{"formula": "alpha-alane (aluminum hydride)", "case": "at 5 GPa", "xc": "GGA-PBEsol", "C13 [GPa]": 34.34, "C33 [GPa]": 153.6, "C44 [GPa]": 69.56, "Poisson's ratio (Hill)": 0.141, "longitudinal sound velocity vl (polycrystalline) [km/s]": 8.969, "isotropic aggregate VS [km/s]": 5.797}
{"formula": "AlInP2", "sg": "P3m1, No. 156", "case": "+0.8% isotropic strain within the (0001) plane", "xc": "GGA-PBEsol", "C13 [GPa]": 37.87, "C33 [GPa]": 147.8, "C44 [GPa]": 30.52, "strain energy Es [meV/atom]": 1.441, "mean in-plane stress σ∥ (positive = tensile) [GPa]": 1.254, "Poisson's ratio (Hill)": 0.281}
{"formula": "AlCu2Ti", "sg": "P4mm, No. 99", "xc": "GGA-PBEsol", "C13 [GPa]": 134.0, "C33 [GPa]": 143.9, "C44 [GPa]": 107.0, "direction-averaged Drude plasma frequency [eV]": 4.700, "Drude plasma frequency for light polarized in the basal plane [eV]": 4.445, "Drude plasma energy ħω_p along the c axis [eV]": 5.171}
{"formula": "CuRu3", "sg": "P-6m2, No. 187", "xc": "GGA-PBEsol", "C13 [GPa]": 158.8, "C33 [GPa]": 467.3, "C44 [GPa]": 97.80, "direction-averaged Drude plasma frequency [eV]": 6.674, "Drude plasma frequency for light polarized in the basal plane [eV]": 7.279, "Drude plasma energy ħω_p along the c axis [eV]": 5.259}
{"formula": "AgGa2Ti", "sg": "P-6m2, No. 187", "xc": "r2SCAN meta-GGA", "C13 [GPa]": 77.71, "C33 [GPa]": 209.2, "C44 [GPa]": 64.04, "Poisson's ratio (Hill)": 0.277, "longitudinal sound velocity vl (polycrystalline) [km/s]": 4.969, "isotropic aggregate VS [km/s]": 2.760}
{"formula": "CdSe2Zn", "sg": "P-4m2, No. 115", "xc": "GGA-PBEsol", "C13 [GPa]": 50.15, "C33 [GPa]": 77.25, "C44 [GPa]": 28.65, "Poisson's ratio (Hill)": 0.341, "longitudinal sound velocity vl (polycrystalline) [km/s]": 3.931, "isotropic aggregate VS [km/s]": 1.930}
{"formula": "MoN2Ti", "sg": "P-6m2, No. 187", "xc": "GGA-PBEsol", "C13 [GPa]": 146.0, "C33 [GPa]": 763.1, "C44 [GPa]": 222.2, "Poisson's ratio (Hill)": 0.221, "longitudinal sound velocity vl (polycrystalline) [km/s]": 9.269, "isotropic aggregate VS [km/s]": 5.550}
{"formula": "ZnGeN2", "sg": "R-3m", "case": "+2.4% biaxial strain in the (0001) plane", "xc": "GGA-PBEsol", "C13 [GPa]": 80.71, "C33 [GPa]": 374.1, "C44 [GPa]": 43.41, "strain energy Es [meV/atom]": 15.95, "mean in-plane stress σ∥ (positive = tensile) [GPa]": 11.41, "Poisson's ratio (Hill)": 0.303}
{"formula": "AlGaN2", "sg": "R3m, No. 160", "xc": "GGA-PBEsol", "C13 [GPa]": 85.63, "C33 [GPa]": 412.5, "C44 [GPa]": 95.02, "Poisson's ratio (Hill)": 0.261, "empirical-model Hv [GPa]": 16.79, "longitudinal sound velocity vl (polycrystalline) [km/s]": 8.523}
{"formula": "CHfPTi", "sg": "P4/mmm, No. 123", "xc": "r2SCAN meta-GGA", "C13 [GPa]": 62.50, "C33 [GPa]": 462.3, "C44 [GPa]": 97.81, "Poisson's ratio (Hill)": 0.216, "longitudinal sound velocity vl (polycrystalline) [km/s]": 6.608, "isotropic aggregate VS [km/s]": 3.978}
{"formula": "Ge2TiW", "sg": "P4mm, No. 99", "xc": "r2SCAN meta-GGA", "C13 [GPa]": 114.1, "C33 [GPa]": 355.3, "C44 [GPa]": 74.25, "direction-averaged Drude plasma frequency [eV]": 5.268, "Drude plasma frequency for light polarized in the basal plane [eV]": 6.055, "Drude plasma energy ħω_p along the c axis [eV]": 3.154}
{"formula": "BAl2P2As", "sg": "I-4m2", "xc": "SCAN", "C13 [GPa]": 67.33, "C33 [GPa]": 197.8, "C44 [GPa]": 71.58, "Poisson's ratio (Hill)": 0.243, "empirical-model Hv [GPa]": 9.397, "longitudinal sound velocity vl (polycrystalline) [km/s]": 7.686}
{"formula": "InN2Sc", "sg": "R-3m, No. 166", "xc": "GGA-PBEsol", "C13 [GPa]": 102.0, "C33 [GPa]": 359.8, "C44 [GPa]": 85.16, "Poisson's ratio (Hill)": 0.264, "longitudinal sound velocity vl (polycrystalline) [km/s]": 7.214, "isotropic aggregate VS [km/s]": 4.085}
{"formula": "NWZr", "sg": "P3m1, No. 156", "xc": "GGA-PBEsol", "C13 [GPa]": 178.8, "C33 [GPa]": 439.6, "C44 [GPa]": 109.4, "direction-averaged Drude plasma frequency [eV]": 4.979, "Drude plasma frequency for light polarized in the basal plane [eV]": 4.792, "Drude plasma energy ħω_p along the c axis [eV]": 5.334}
{"formula": "InAl2Sb2As", "sg": "I-4m2", "xc": "GGA-PBEsol", "C13 [GPa]": 41.93, "C33 [GPa]": 76.61, "C44 [GPa]": 34.52, "Poisson's ratio (Hill)": 0.285, "empirical-model Hv [GPa]": 4.137, "longitudinal sound velocity vl (polycrystalline) [km/s]": 4.398}
{"formula": "alpha-titanium", "sg": "P63/mmc, No. 194", "xc": "GGA-PBE", "C13 [GPa]": 76.87, "C33 [GPa]": 191.1, "C44 [GPa]": 43.24, "Poisson's ratio (Hill)": 0.324, "longitudinal sound velocity vl (polycrystalline) [km/s]": 6.159, "isotropic aggregate VS [km/s]": 3.140, "experimental value": "C13 69 GPa (α, hexagonal close-packed, single crystal, 298 K, adiabatic), C33 180.7 GPa (single crystal), C44 46.5 GPa (single crystal), Poisson's ratio 0.321 (293 K), longitudinal speed of sound 6.3 km/s, transverse speed of sound 3.11 km/s (polycrystal, 293 K)"}
{"formula": "CaMg2As2", "sg": "P-3m1", "xc": "GGA-PBEsol", "C13 [GPa]": 27.34, "C33 [GPa]": 88.01, "C44 [GPa]": 42.13, "Poisson's ratio (Hill)": 0.212, "longitudinal sound velocity vl (polycrystalline) [km/s]": 5.490, "isotropic aggregate VS [km/s]": 3.319}
{"formula": "AsB2Sb", "sg": "R3m, No. 160", "xc": "GGA-PBEsol", "C13 [GPa]": 39.19, "C33 [GPa]": 287.8, "C44 [GPa]": 92.24, "Poisson's ratio (Hill)": 0.167, "empirical-model Hv [GPa]": 15.31, "longitudinal sound velocity vl (polycrystalline) [km/s]": 6.632}
{"formula": "hcp Ru", "sg": "P63/mmc", "case": "at 9 GPa", "xc": "GGA-PBEsol", "C13 [GPa]": 223.8, "C33 [GPa]": 776.7, "C44 [GPa]": 222.7, "Poisson's ratio (Hill)": 0.254, "longitudinal sound velocity vl (polycrystalline) [km/s]": 7.381, "isotropic aggregate VS [km/s]": 4.241, "experimental value": "Ru (hcp, P63/mmc) at ambient pressure: C13 168 GPa (300 K), C33 633.7 GPa (single crystal, 173 K), C44 180.6 GPa (single crystal, 298 K, adiabatic), Poisson's ratio 0.25 (298 K, annealed), longitudinal speed of sound 6.53 km/s (293 K), transverse speed of sound 3740 m/s"}
{"formula": "breithauptite (nickel antimonide)", "xc": "GGA-PBEsol", "C13 [GPa]": 90.92, "C33 [GPa]": 199.9, "C44 [GPa]": 69.84, "direction-averaged Drude plasma frequency [eV]": 6.343, "Drude plasma frequency for light polarized in the basal plane [eV]": 6.512, "Drude plasma energy ħω_p along the c axis [eV]": 5.993}
{"formula": "AlAsB2P2", "sg": "I-4m2, No. 119", "xc": "DFT-LDA", "C13 [GPa]": 73.28, "C33 [GPa]": 257.3, "C44 [GPa]": 106.8, "Poisson's ratio (Hill)": 0.200, "empirical-model Hv [GPa]": 14.29, "longitudinal sound velocity vl (polycrystalline) [km/s]": 8.479}
{"formula": "HgMgTe3Zn", "sg": "P3m1, No. 156", "xc": "GGA-PBEsol", "C13 [GPa]": 28.13, "C33 [GPa]": 73.95, "C44 [GPa]": 12.22, "Poisson's ratio (Hill)": 0.341, "longitudinal sound velocity vl (polycrystalline) [km/s]": 3.250, "isotropic aggregate VS [km/s]": 1.597}
{"formula": "L10 GaTi", "xc": "GGA-PBEsol", "C13 [GPa]": 97.28, "C33 [GPa]": 198.2, "C44 [GPa]": 116.9, "Poisson's ratio (Hill)": 0.255, "longitudinal sound velocity vl (polycrystalline) [km/s]": 5.949, "isotropic aggregate VS [km/s]": 3.411}
{"formula": "NiAs-type CuSn", "xc": "GGA-PBEsol", "C13 [GPa]": 56.45, "C33 [GPa]": 166.7, "C44 [GPa]": 54.92, "Poisson's ratio (Hill)": 0.312, "longitudinal sound velocity vl (polycrystalline) [km/s]": 4.181, "isotropic aggregate VS [km/s]": 2.186}
{"formula": "niccolite (nickel arsenide)", "case": "at 4 GPa", "xc": "GGA-PBEsol", "C13 [GPa]": 127.8, "C33 [GPa]": 266.7, "C44 [GPa]": 73.29, "Poisson's ratio (Hill)": 0.353, "longitudinal sound velocity vl (polycrystalline) [km/s]": 5.511, "isotropic aggregate VS [km/s]": 2.629}
{"formula": "Ga3P2As", "sg": "I-4m2", "xc": "GGA-PBEsol", "C13 [GPa]": 56.04, "C33 [GPa]": 125.1, "C44 [GPa]": 62.51, "Poisson's ratio (Hill)": 0.241, "empirical-model Hv [GPa]": 7.488, "longitudinal sound velocity vl (polycrystalline) [km/s]": 5.636}
{"formula": "Al2AsP", "sg": "P-4m2, No. 115", "xc": "GGA-PBEsol", "C13 [GPa]": 59.98, "C33 [GPa]": 117.6, "C44 [GPa]": 55.25, "Poisson's ratio (Hill)": 0.272, "empirical-model Hv [GPa]": 6.454, "longitudinal sound velocity vl (polycrystalline) [km/s]": 6.666}
{"formula": "Cu2Mg", "sg": "P6/mmm, No. 191", "case": "using the LaCu2 cell parameters", "xc": "GGA-PBEsol", "C13 [GPa]": 6.15, "C33 [GPa]": 5.37, "C44 [GPa]": 9.18, "direction-averaged Drude plasma frequency [eV]": 7.468, "Drude plasma frequency for light polarized in the basal plane [eV]": 8.014, "Drude plasma energy ħω_p along the c axis [eV]": 6.231}
{"formula": "Ti2RuAl", "sg": "P4/mmm", "xc": "r2SCAN meta-GGA", "C13 [GPa]": 139.8, "C33 [GPa]": 193.3, "C44 [GPa]": 84.34, "Poisson's ratio (Hill)": 0.331, "longitudinal sound velocity vl (polycrystalline) [km/s]": 6.325, "isotropic aggregate VS [km/s]": 3.176}
{"formula": "zinc silicon nitride", "sg": "R3m, No. 160", "case": "-0.75% isotropic strain within the (0001) plane", "xc": "PBE+D3(BJ)", "C13 [GPa]": 95.69, "C33 [GPa]": 380.8, "C44 [GPa]": 73.65, "strain energy Es [meV/atom]": 1.514, "mean in-plane stress σ∥ (positive = tensile) [GPa]": -3.024, "Poisson's ratio (Hill)": 0.287}
{"formula": "CuIr", "sg": "P-6m2, No. 187", "xc": "GGA-PBEsol", "C13 [GPa]": 159.6, "C33 [GPa]": 400.8, "C44 [GPa]": 63.45, "direction-averaged Drude plasma frequency [eV]": 6.024, "Drude plasma frequency for light polarized in the basal plane [eV]": 6.685, "Drude plasma energy ħω_p along the c axis [eV]": 4.412}
{"formula": "MgPbSe2", "sg": "R-3m, No. 166", "xc": "GGA-PBEsol", "C13 [GPa]": 43.99, "C33 [GPa]": 96.67, "C44 [GPa]": 39.99, "Poisson's ratio (Hill)": 0.279, "longitudinal sound velocity vl (polycrystalline) [km/s]": 3.879, "isotropic aggregate VS [km/s]": 2.149}